Simulation summary

1. Ta cluster of 5 atoms on the Si(111) surface, each top Si site bearing a single CH3, lowest-energy non-flat-lying structure: r2SCAN+rVV10 shortest Ta-Ta distance in the cluster 2.49 Å, shortest bond length to surface H 2.26 Å, qB(cluster) 0.35 e, total Hirshfeld spin moment of the cluster 0.7 Bohr magnetons, adhesion energy relative to the free cluster frozen in its supported geometry (positive = bound) 1.21 eV
2. a 6-atom Ta cluster on bare TiN(100), lowest heaped or upright form: r2SCAN+rVV10 shortest Ta-Ta distance in the cluster 2.58 Å, shortest bond length to surface N 1.98 Å, qB(cluster) 1.00 e, total Hirshfeld spin moment of the cluster 0.5 Bohr magnetons, adhesion energy relative to the free cluster frozen in its supported geometry (positive = bound) 15.11 eV
3. Ta_4 cluster on a 1T-HfS2 monolayer, energetically preferred flat adsorption geometry: r2SCAN+rVV10 (remark: the flat form isn't level) shortest Ta-Ta distance in the cluster 2.56 Å, shortest bond length to surface S 2.36 Å, qB(cluster) 2.63 e, total Hirshfeld spin moment of the cluster 0.1 Bohr magnetons, adhesion energy relative to the free cluster frozen in its supported geometry (positive = bound) 9.35 eV
4. GaN(10-10)-supported Ta_4 cluster (bare support), energetically preferred flat adsorption geometry: r2SCAN+rVV10 (remark: the flat form isn't level) shortest Ta-Ta distance in the cluster 2.56 Å, shortest bond length to surface N 1.88 Å, qB(cluster) 2.78 e, total Hirshfeld spin moment of the cluster 1.8 Bohr magnetons, adhesion energy relative to the free cluster frozen in its supported geometry (positive = bound) 15.44 eV
5. Ta5/Mo(110), lowest-energy non-flat-lying structure: r2SCAN+rVV10 shortest Ta-Ta distance in the cluster 2.48 Å, shortest bond length to surface Mo 2.44 Å, qB(cluster) 0.87 e, total Hirshfeld spin moment of the cluster 0.0 Bohr magnetons, adhesion energy relative to the free cluster frozen in its supported geometry (positive = bound) 19.96 eV
6. 4-atom cluster of tantalum on an α-cristobalite SiO2(101) slab terminated with 4.9 single silanols nm⁻², energetically preferred flat adsorption geometry: r2SCAN+rVV10 (remark: may include a change of the surface itself) shortest Ta-Ta distance in the cluster 2.44 Å, shortest bond length to surface O 2.12 Å, qB(cluster) 1.11 e, total Hirshfeld spin moment of the cluster 0.0 Bohr magnetons, adhesion energy relative to the free cluster frozen in its supported geometry (positive = bound) 3.55 eV
7. adsorbed tantalum cluster of 3 atoms on single-layer WSe2, lowest-energy non-flat-lying structure: r2SCAN+rVV10 shortest Ta-Ta distance in the cluster 2.52 Å, shortest bond length to surface Se 2.45 Å, qB(cluster) 1.31 e, total Hirshfeld spin moment of the cluster 1.1 Bohr magnetons, adhesion energy relative to the free cluster frozen in its supported geometry (positive = bound) 2.83 eV
8. Ta3/Ti(0001), energetically preferred flat adsorption geometry: DFT (PBEsol) (remark: the program warned about an electronic state; the slab's magnetism may be an artefact) shortest Ta-Ta distance in the cluster 2.67 Å, shortest bond length to surface Ti 2.58 Å, total Hirshfeld spin moment of the cluster 0.0 Bohr magnetons, adhesion energy relative to the free cluster frozen in its supported geometry (positive = bound) 13.16 eV
9. cluster of 5 Ta atoms on the clean β-Mo2N(001) surface, lowest-energy non-flat-lying structure: DFT (PBEsol) shortest Ta-Ta distance in the cluster 2.56 Å, shortest bond length to surface N 2.00 Å, qB(cluster) 1.45 e, total Hirshfeld spin moment of the cluster 0.0 Bohr magnetons, adhesion energy relative to the free cluster frozen in its supported geometry (positive = bound) 18.56 eV
10. a 5-atom Ta cluster on graphene, lowest heaped or upright form: r2SCAN+rVV10 shortest Ta-Ta distance in the cluster 2.61 Å, shortest bond length to surface C 2.33 Å, qB(cluster) 1.91 e, total Hirshfeld spin moment of the cluster 1.6 Bohr magnetons, adhesion energy relative to the free cluster frozen in its supported geometry (positive = bound) 3.72 eV
11. Ta_6 cluster on an h-BN monolayer, lowest-energy non-flat-lying structure: r2SCAN+rVV10 shortest Ta-Ta distance in the cluster 2.47 Å, shortest bond length to surface N 2.28 Å, qB(cluster) 1.07 e, total Hirshfeld spin moment of the cluster 0.0 Bohr magnetons, adhesion energy relative to the free cluster frozen in its supported geometry (positive = bound) 2.43 eV